Task: estimate the r2SCAN+U+rVV10 result for monoclinic ZnNiSb2O5 [P2_1/c, #14].
Answer: volume per atom 16.1 Å³/atom

Q: What does r2SCAN meta-GGA give for crednerite (CuMnO2)?
A: The E_form is -1.52 eV atom⁻¹.

Q: What does r2SCAN+U give for the (021) surface plane of orthorhombic MnF2 [Pbcn, #60]?
A: The E_surf is 0.64 J m⁻².

Q: What does r2SCAN meta-GGA give for monoclinic Ba3La2Sb4 [C2/c, #15]?
A: The calculated electronic band gap is 0.41 eV.

Q: What does r2SCAN meta-GGA give for ZrOsTe [F-43m]?
A: The G is 73 GPa and the elastic modulus is 191 GPa.

Task: estimate the HSE06 hybrid DFT result for monoclinic Cs4Ag2TiWS8 [C2, #5].
Answer: calculated electronic band gap 2.22 eV

Q: What does HSE06 hybrid DFT give for monoclinic K5Ag6TbCu2F32 [C2, #5] (remark: 4f levels left out)?
A: The calculated electronic band gap is 3.71 eV.

Task: estimate the r2SCAN+DMFT at 600 K result for orthorhombic Cr2O5 [Pmmn, #59] (double counting: following, bands: r2scan, kelvin: 600).
Answer: magnetic-ion contribution to the states at the poorer edge of that gap 0.00 %

Q: What does r2SCAN meta-GGA give for triclinic ZnW2O5 [P1, #1]?
A: The E_form is -1.94 eV atom⁻¹.

Task: estimate the r2SCAN+rVV10 result for triclinic Cu3SF [P1, #1].
Answer: Js 0.01 T, magnitude of the spin polarization at the Fermi level 4 % and energy of the lowest non-ferromagnetic order relative to the ferromagnetic state -9 meV per magnetic atom

Q: What does r2SCAN+rVV10 give for MnZrSe3 [R3c]?
A: The volume per atom is 23.4 Å³/atom.

Q: What does r2SCAN meta-GGA give for monoclinic Y11Ta5O28 [C2/m, #12]?
A: The volume per atom is 12.9 Å³/atom.